DFT results

TASK gives the arsenic vacancy with an added fluorine atom near the interface of Al2O3 deposited on cation-terminated In0.5Ga0.5As(001) (4.9 Å deep in In0.5Ga0.5As, from interface 1 at its cation-terminated top (001) face bordering Al2O3) (remark: one site in one model; shallow levels aren't counted; includes a wider rearrangement of the stack) a stable defect charge at EF − EV = 0, with EV that of In0.5Ga0.5As of 2 e and a stable charge state at the CBM of In0.5Ga0.5As of 0.00 e.